Simulation summary

According to r2SCAN on HSE06 geometries, Au on Si's site next to interstitial H in diamond cubic Si [Fd-3m] (charge +1, spin 1/2, about C1 symmetry, nucleus: Si with 3 Si at 2.33 to 2.36 Å and 1 Au at 2.49 Å, with the most spin) (remark: the isotropic part lacks core polarization) has a ²⁹Si isotropic hyperfine coupling constant of -105 MHz and an anisotropic ²⁹Si hyperfine constant b (A∥ = a + 2b) of -30.2 MHz.